Si(100)-(2×1) with one OH and one H coadsorbed on each dimer in a non-alternating arrangement along the row, surface O atom (bonded to H and Si, and to In of the adsorbate; donating an H bond to O; 0.1 Å below the adsorbate-free surface's top heavy atom) beside intact adsorbed InCl3, adsorption density 0.85 nm⁻² | PBEsol ΔSCF on r2SCAN+rVV10 geometries (remark: its lab check passed, but had no case like this; the surface is metastable, as it has a lower form) | O 1s binding energy (referenced to the vacuum level of the adsorbate-free surface, calibrated to one measured line) 537.22 eV